{"compound": "amorphous Al2O3/amorphous In3GaZn2O8 heterostructure", "system": "added Al atom (bonded to 6 O at 1.84 to 2.23 Å; 6.5 Å into the amorphous In3GaZn2O8 from the interface) at Al on In's site with added H (charge +1; 6.9 Å into the amorphous In3GaZn2O8 from the interface) in a stack", "method": "HSE", "remark": "one small model of the interface", "IAO atomic charge of aluminum in the electronic ground state [e]": 1.17}
{"compound": "amorphous Al2O3 on amorphous InGaZnO4", "system": "Al atom (bonded to 5 O at 1.78 to 1.93 Å; 4.7 Å from the defect's centre; 1.1 Å into the amorphous Al2O3 from the interface) at an O vacancy with added N (charge +5; 1.9 Å into the amorphous InGaZnO4 from the interface) in a stack", "method": "HSE", "remark": "one small model of the interface; includes a wider rearrangement of the stack; an unsure alignment; atoms move off their sites; the passivant doesn't stay bonded at the defect", "IAO atomic charge of aluminum in the electronic ground state [e]": 1.29}